{"formula": "thermal ALD of TaN on N-terminated ε-TaN(10-11) from TaCl5, then NH3", "case": "doses: 10 Pa for 2 s then 100 Pa for 10 s, with 5 s purges", "xc": "a mean-field microkinetic model on rev-vdW-DF2 (worse than guessing on published processes)", "remark": "this model missed its lab check; the model lacks some of a nitride's states, so a lack of growth may be false; no growth of TaN; that may be false, as this functional puts deposition too far uphill", "net per-cycle N growth at 100 °C [atoms/nm²]": 0.00, "net per-cycle Ta growth at 100 °C [atoms/nm²]": 0.00, "net per-cycle N growth at 200 °C [atoms/nm²]": 0.00, "net per-cycle Ta growth at 200 °C [atoms/nm²]": 0.00, "net per-cycle N growth at 300 °C [atoms/nm²]": 0.18, "net per-cycle Ta growth at 300 °C [atoms/nm²]": 0.12}